scalar-relativistic Hartree-Fock predicts that an isolated system of one neutral phosphorus atom and one neutral lutetium atom (vs. E_cm, classical scattering on the repulsive part of V(r), lowest state found) (remark: not checked against measurements) has a transport cross section at 100 eV of 4.04 Å², a transport cross section at 300 eV of 2.45 Å², a transport cross section at 1000 eV of 1.26 Å² and a transport cross section at 3000 eV of 0.645 Å².